DFT results

r²SCAN+U shifted to the HSE06 gap gives CeMgInCl₆ (space group P-31c, No. 163) an onset of direct absorption at 1 per μm of 5.17 eV, a theoretical onset above band gap of 0.80 eV, an onset of direct absorption at 10 per μm of 6.64 eV, a direct absorption at 589 nm of 0.00 per μm and an efficiency of an ideal solar cell 0.5 μm thick by direct absorption of 0.0 %.

r²SCAN shifted to the HSE06 gap gives CuF₂ (space group C2/m, No. 12) an onset of direct absorption at 1 per μm of 4.18 eV, a theoretical onset above band gap of 0.18 eV, an onset of direct absorption at 10 per μm of 4.37 eV, a direct absorption at 589 nm of 0.00 per μm and an efficiency of an ideal solar cell 0.5 μm thick by direct absorption of 0.0 %.

r²SCAN+rVV10 shifted to the HSE06 gap predicts that C₁₃H₁₅NOS₂ (space group P2₁, No. 4) has an onset of direct absorption at 1 per μm of 3.88 eV, a theoretical onset above band gap of 0.02 eV, an onset of direct absorption at 10 per μm of 4.13 eV, a direct absorption at 589 nm of 0.00 per μm and an efficiency of an ideal solar cell 0.5 μm thick by direct absorption of 0.1 %.

r²SCAN+rVV10 shifted to the HSE06 gap gives C₇H₉Br₄NTi (space group Aea2, No. 41) an onset of direct absorption at 1 per μm of 3.32 eV, a theoretical onset above band gap of 0.03 eV, an onset of direct absorption at 10 per μm of 3.37 eV, a direct absorption at 589 nm of 0.00 per μm and an efficiency of an ideal solar cell 0.5 μm thick by direct absorption of 2.2 %.

r²SCAN shifted to the HSE06 gap predicts that CaAlF₅ (space group P2₁2₁2₁, No. 19) has an onset of direct absorption at 1 per μm of 10.06 eV, a theoretical onset above band gap of 0.21 eV, an onset of direct absorption at 10 per μm of 10.90 eV, a direct absorption at 589 nm of 0.00 per μm and an efficiency of an ideal solar cell 0.5 μm thick by direct absorption of 0.0 %.

r²SCAN+U shifted to the HSE06 gap predicts that CrSb(PO₄)₂ (space group P2₁/m, No. 11) has an onset of direct absorption at 1 per μm of 4.18 eV, a theoretical onset above band gap of 0.09 eV, an onset of direct absorption at 10 per μm of 4.85 eV, a direct absorption at 589 nm of 0.00 per μm and an efficiency of an ideal solar cell 0.5 μm thick by direct absorption of 0.0 %.

r²SCAN shifted to the HSE06 gap with spin–orbit coupling gives Ba₂BiNbO₆ (space group C2/m, No. 12) an onset of direct absorption at 1 per μm of 2.84 eV, a theoretical onset above band gap of 0.12 eV, an onset of direct absorption at 10 per μm of 3.41 eV, a direct absorption at 589 nm of 0.00 per μm and an efficiency of an ideal solar cell 0.5 μm thick by direct absorption of 6.5 %.

r²SCAN shifted to the HSE06 gap gives Tl₃BeF₅ (space group I4/mcm, No. 140) an onset of direct absorption at 1 per μm of 4.82 eV, a theoretical onset above band gap of 0.28 eV, an onset of direct absorption at 10 per μm of 5.00 eV, a direct absorption at 589 nm of 0.00 per μm and an efficiency of an ideal solar cell 0.5 μm thick by direct absorption of 0.0 %.

r²SCAN+rVV10 shifted to the HSE06 gap predicts that Na4OAt2 (space group I4/mmm) has an onset of direct absorption at 1 per μm of 3.03 eV, a theoretical onset above band gap of 0.06 eV, an onset of direct absorption at 10 per μm of 4.67 eV, a direct absorption at 589 nm of 0.00 per μm and an efficiency of an ideal solar cell 0.5 μm thick by direct absorption of 4.2 %.

r²SCAN shifted to the HSE06 gap with spin–orbit coupling gives Rb(UO₂)₂(C₂O₄)₂(OH)·2H₂O (space group P2₁/m, No. 11) an onset of direct absorption at 1 per μm of 4.11 eV, a theoretical onset above band gap of 0.01 eV, an onset of direct absorption at 10 per μm of 5.08 eV, a direct absorption at 589 nm of 0.00 per μm and an efficiency of an ideal solar cell 0.5 μm thick by direct absorption of 0.0 %.

r²SCAN+rVV10 shifted to the HSE06 gap gives Fr₂SeBr₄ (space group I4/mmm, No. 139) an onset of direct absorption at 1 per μm of 3.96 eV, a theoretical onset above band gap of 1.04 eV, an onset of direct absorption at 10 per μm of 4.02 eV, a direct absorption at 589 nm of 0.00 per μm and an efficiency of an ideal solar cell 0.5 μm thick by direct absorption of 1.0 %.

r²SCAN shifted to the HSE06 gap gives NaGeAsO₅ (space group C2/c, No. 15) an onset of direct absorption at 1 per μm of 4.41 eV, a theoretical onset above band gap of 0.56 eV, an onset of direct absorption at 10 per μm of 5.08 eV, a direct absorption at 589 nm of 0.00 per μm and an efficiency of an ideal solar cell 0.5 μm thick by direct absorption of 0.0 %.